Calculated properties

With PBEsol (partly with r²SCAN force constants) + T-matrix and Boltzmann transport, we obtain for a Ti(C) center in 4H-carborundum (4H, hexagonal C site, q=+1, 1 unpaired e⁻, Ti in a vacancy–interstitial-like position, free-carrier scattering neglected, orientation average) (remark: the same calculation in r2SCAN missed its lab check on dopants that give free carriers; the defect's scattering is probably a little low; leaves out scattering by the defect's spin or reorientation; from a small supercell, whose images affect the defect strongly) a lattice thermal conductivity (LTC) with 1 × 10^17 defects/cm^3 at T = 300 K of 423 W/mK, a kL (300 K, defect conc. 1e18 cm⁻³) of 403 W/mK, a lattice thermal conductivity κl (300 K, 1e19 defects/cm³) of 301 W/mK and a lattice thermal conductivity at 300 K for a defect concentration of 1 × 10²⁰ cm⁻³ of 147 W/mK.
With HSE06 (partly with r²SCAN force constants) + T-matrix and Boltzmann transport, we obtain for Zn on Ga's site in α-Ga2O3 (R-3c) (charge +1, 2 unpaired electrons, no free-carrier scattering, averaged over directions) (remark: the same calculation in r2SCAN missed its lab check on dopants that give free carriers; the defect's scattering is probably a little low; leaves out scattering by the defect's spin or reorientation; the change in the bonds probably reaches beyond the atoms calculated) a lattice thermal conductivity (LTC) with 1 × 10^17 defects/cm^3 at T = 300 K of 14.7 W/mK, a kL (300 K, defect conc. 1e18 cm⁻³) of 14.7 W/mK, a lattice thermal conductivity κl (300 K, 1e19 defects/cm³) of 14.4 W/mK, a lattice thermal conductivity at 300 K for a defect concentration of 1 × 10²⁰ cm⁻³ of 12.6 W/mK and a lattice part of the thermal conductivity at 300 K with 1 × 10²¹ defects per cm³ of 7.46 W/mK.
With HSE06 (partly with r²SCAN force constants) + T-matrix and Boltzmann transport, we obtain for a Nb(Ga) center in wurtzite gallium(III) nitride (P63mc) (spin-1/2 defect with q = +1, phonon-electron scattering omitted, mean over crystal directions) (remark: the same calculation in r2SCAN missed its lab check on dopants that give free carriers; the defect's scattering is probably a little low; leaves out scattering by the defect's spin or reorientation; from a small supercell, whose images affect the defect strongly) a lattice thermal conductivity (LTC) with 1 × 10^17 defects/cm^3 at T = 300 K of 238 W/mK, a kL (300 K, defect conc. 1e18 cm⁻³) of 231 W/mK, a lattice thermal conductivity κl (300 K, 1e19 defects/cm³) of 194 W/mK, a lattice thermal conductivity at 300 K for a defect concentration of 1 × 10²⁰ cm⁻³ of 106 W/mK and a lattice part of the thermal conductivity at 300 K with 1 × 10²¹ defects per cm³ of 32.8 W/mK.